Computed values

Formula & System & Functional & Remark & Adsorption energy ΔE$_{ads}$ of the unreacted species (more negative = more strongly bound) [eV] & Energy of the separated products relative to the separated reactants [eV] & Energy of reaction from infinitely separated reactants to surface-bound products prior to desorption [eV] \\
\hline
β-Si$_{3}$N$_{4}$(0001) slab capped with 6.0 NH$_{2}$/nm² and 6.0 NH/nm² & etch step (*N)2(*NH)SiCl + H2O(g) → (*N)2(*NH)Si(OH) + HCl(g) (H2O replacing Cl), lateral cell size: 1.50 nm² & HSE06-D3(BJ)//r2SCAN+rVV10 with a ωB97M-V cluster correction & not checked against measurements & -0.40 & 0.07 & -0.11 \\